r2SCAN+rVV10 run on AgK3Cl4 [R3m, rhombohedral] finished: ε_s = 4.8
r2SCAN run on calcium monohydride (CaH) [Fm-3m, cubic] finished: formation energy = -0.19 eV atom⁻¹
HSE06 run on silver astatide (AgAt) [Fm-3m, cubic] finished: calculated minimum vertical gap between the valence and conduction bands = 2.02 eV
PBE run on Co4Fe3H [I4/mmm, tetragonal] finished: maximum local magnetic moment = 2.72 μB, magnetization = 2.06 T, absolute spin polarisation at the Fermi level = 59 %, energy change from FM to the most stable non-FM ordering = 78 meV per magnetic atom
r2SCAN+rVV10 run on Bi2Rb4O5 [P2_1/m, monoclinic] finished: mean refractive index change per unit pressure = 22.50 10⁻³ per GPa, largest longitudinal-mode acousto-optic figure of merit = 37.8 10⁻¹⁵ s³/kg, maximum Brillouin figure of merit n⁷p²/(ρv) = 322.8 10⁻⁹ m² s/kg
r2SCAN run on sodium aluminate (NaAlO2) [I-42d, tetragonal] (remark: without LO-TO splitting) finished: top zone-centre optical mode = 810 cm^-1
r2SCAN run on PbBO2F [P2_1, monoclinic] finished: max. k_t² = 3.5 %, maximum longitudinal piezoelectric stress coefficient = 1.41 C m⁻², maximum effective transverse piezoelectric coefficient e31,f = 0.56 C m⁻², maximum energy harvesting figure of merit e31,f²/ε = 2.4 GPa
r2SCAN+rVV10 run on BiLiSe2 [Fd-3m, cubic] finished: calculated band-gap energy = 1.85 eV